AM05 run on LaO2 (Immm) finished: theoretical band gap = 2.93 eV
r²SCAN+SOC run on HfVSn (I4/mmm) finished: theoretical band gap = 0.00 eV
mBEEF run on SnMo2S5Se (Cm), -3% biaxial strain in the (001) plane, other dimensions held finished: theoretical band gap = 0.00 eV
r2SCAN run on SrCu (R-3m) finished: theoretical band gap = 0.00 eV
GAM run on ZrSi7 (Fm-3m), on the lattice of ZrAl7 finished: theoretical band gap = 0.00 eV
optB88-vdW run on CsRb3Sr2Ca2As4 (Fmm2), at 0.5 GPa finished: theoretical band gap = 1.07 eV
HSE12s run on ordered In0.75Al0.25As (R3m), +1.6% uniaxial strain along [11-20] finished: theoretical band gap = 0.81 eV
OFR2 run on fluorite-type PtSn2 (Fm-3m), -1.2% biaxial strain in the (110) plane finished: theoretical band gap = 0.00 eV